| crystal | system | theory | remark | result |
|---|---|---|---|---|
| amorphous In-Ga-Zn oxide (In:Ga:Zn = 1:4:1) | Ga atom (bonded to 3 O and 1 H; to 4 O without the defect; 1.48 Å from the defect) at an O vacancy holding one H (charge -1; as H on metal; the missing O was bonded to 2 Ga and 1 Zn; nearest metals Ga at 1.5 Å, Ga at 1.5 Å, Zn at 2.1 Å, Zn at 3.5 Å and Zn at 3.6 Å) | LAK on r2SCAN geometries | such values missed their lab check; a learned potential made the glass; metals trap two of the electrons, and in HSE06 such forms are almost never as stable as charge +1 | quadrupole coupling C_Q of ⁷¹Ga 9.5 MHz |
| amorphous In-Ga-O with In:Ga = 1:5 | Ga atom (bonded to 4 O; 2.96 Å from the defect) at an O vacancy holding one H (charge -1; as H on metal; the missing O was bonded to 1 In and 2 Ga; nearest metals Ga at 1.7 Å, In at 1.9 Å, Ga at 2.1 Å, Ga at 3.1 Å and Ga at 3.6 Å) | r²SCAN | such values missed their lab check; a learned potential made the glass; metals trap two of the electrons, and in HSE06 such forms are almost never as stable as charge +1; the sign means little, as η is near 1 | quadrupole coupling C_Q of ⁷¹Ga 15.3 MHz; field-gradient asymmetry η 0.95 |
| amorphous Ga-Zn-O with Ga:Zn = 5:1 | Ga atom (bonded to 4 O; to 5 O without the defect; 3.87 Å from the defect) at an O vacancy holding one H (charge -1; as H on metal; the missing O was bonded to 3 Ga; nearest metals Ga at 1.9 Å, Ga at 2.0 Å, Ga at 2.5 Å, Ga at 2.9 Å and Zn at 3.0 Å) | r²SCAN | such values missed their lab check; a learned potential made the glass; metals trap two of the electrons; includes a lasting rearrangement of the glass | quadrupole coupling C_Q of ⁷¹Ga 22.6 MHz; field-gradient asymmetry η 0.60 |
| amorphous Ga-Zn-O with Ga:Zn = 1:1 | Ga atom (bonded to 4 O at 1.82 to 1.91 Å) (the lower in coupling of 2 such), defect-free, quenched sample 3 | r²SCAN | such values missed their lab check; a learned potential made the glass | quadrupole coupling C_Q of ⁷¹Ga 16.2 MHz; field-gradient asymmetry η 0.41 |
| amorphous Ga-Zn oxide (Ga:Zn = 2:1) | Ga atom (bonded to 4 O; 3.49 Å from the defect) at an O vacancy holding one H (charge +1; as H on metal; the missing O was bonded to 3 Ga; nearest metals Ga at 1.8 Å, Ga at 1.9 Å, Ga at 2.8 Å, Ga at 3.5 Å and Ga at 3.7 Å) | HSE06 on r2SCAN geometries | such values missed their lab check; a learned potential made the glass; includes a lasting rearrangement of the glass | quadrupole coupling C_Q of ⁷¹Ga -24.5 MHz |
| Ga2O3 in the amorphous phase | Ga atom (bonded to 5 O at 1.85 to 2.10 Å) (the lower in coupling of 2 such), defect-free, quenched sample 7 | HSE06 on r2SCAN geometries | such values missed their lab check; a learned potential made the glass | quadrupole coupling C_Q of ⁷¹Ga -16.6 MHz |
| amorphous In-Ga-O with In:Ga = 2:1 | Ga atom (bonded to 5 O; 2.01 Å from the defect) at an O vacancy (charge +2; the missing O was bonded to 2 In and 1 Ga; nearest metals Ga at 2.0 Å, In at 2.3 Å, In at 2.5 Å, Ga at 2.7 Å and In at 3.0 Å) | r²SCAN | such values missed their lab check; a learned potential made the glass | quadrupole coupling C_Q of ⁷¹Ga 16.9 MHz; field-gradient asymmetry η 0.38 |
| amorphous In-Ga-O with In:Ga = 1:2 | Ga atom (bonded to 4 O; 3.70 Å from the defect) at an O vacancy (charge 0; the missing O was bonded to 3 Ga; nearest metals Ga at 1.4 Å, Ga at 1.6 Å, Ga at 2.3 Å, In at 3.2 Å and In at 3.7 Å) | r²SCAN | such values missed their lab check; a learned potential made the glass; includes a lasting rearrangement of the glass | quadrupole coupling C_Q of ⁷¹Ga -16.2 MHz; field-gradient asymmetry η 0.49 |
| a-InGaZnO (In:Ga:Zn = 3:2:1) | Ga atom (bonded to 4 O at 1.84 to 1.93 Å), defect-free, quenched sample 8 | r²SCAN | such values missed their lab check; a learned potential made the glass | quadrupole coupling C_Q of ⁷¹Ga 8.1 MHz; field-gradient asymmetry η 0.14 |
| a-InGaZnO (In:Ga:Zn = 2:3:1) | Ga atom (neighbours O at 1.82, 1.83, 1.83 and 1.89 Å; nearest metal Ga at 3.31 Å; 2.41 Å from the defect) at interstitial H (charge +1; as a hydroxyl; nearest metals Ga at 2.4 Å, Ga at 2.5 Å, Ga at 3.2 Å, Ga at 3.2 Å and In at 3.5 Å) | LAK on r2SCAN geometries | such values missed their lab check; a learned potential made the glass; includes a lasting rearrangement of the glass | quadrupole coupling C_Q of ⁷¹Ga 11.7 MHz; field-gradient asymmetry η 0.60 |
| a-InGaZnO (In:Ga:Zn = 1:1:2) | Ga atom (bonded to 4 O at 1.82 to 1.86 Å) (the highest in coupling of 3 such), defect-free, quenched sample 7 | HSE06 on r2SCAN geometries | such values missed their lab check; a learned potential made the glass | quadrupole coupling C_Q of ⁷¹Ga 21.3 MHz |